monoclinic HfO2 [P21/c], Ti on Hf's site, charge +1, spin 1/2, about C1 symmetry, nucleus: Hf with 7 O at 2.03 to 2.23 Å, 2.23 Å from the atom with the most spin | PBEsol on HSE06 geometries (remark: hardly checked against measurements for such a metal; the isotropic part lacks core polarization) | ¹⁷⁷Hf isotropic hyperfine parameter a$_{iso}$ -10.2 MHz | ¹⁷⁷Hf anisotropic hyperfine parameter b (A∥ = a + 2b) -0.28 MHz